First-principles data

Compound & Case & Theory & Remark & Result \\
\hline
a-InGaZnO$_4$ (low density, 5.53 g/cc) & O atom (bonded to 2 In and 1 Ga at 1.86 to 2.10 Å) (the higher in coupling of 2 such), undefected host, quenched structure no. 7 & LAK on r²SCAN geometries & such values missed their lab check; a learned potential made the glass & oxygen-17 quadrupolar coupling C_Q 6.26 MHz \\
amorphous SiO2 with 1.4 free OH per nm² & etch step (*O)3SiF + HCl(g) → (*O)2SiClF + *OH (HCl breaking the Si-O back bond), at the Si that starts bonded to F at 1.58, O at 1.62, O at 1.64 and O at 1.66 Å, whose 1.66 Å bond breaks, 1.45 nm² cell & HSE06-D3(BJ)//r²SCAN+rVV10 with a CCSD(T) cluster correction & r2SCAN+rVV10 missed its lab check on barriers; one patch of a glass that a learned potential made; one site of one small amorphous model; the surface is metastable, as it has a lower form & E$_{act}$ (adsorbed reactants → TS) 1.06 eV; transition-state energy relative to the separated reactants 0.76 eV; reverse activation energy 1.87 eV \\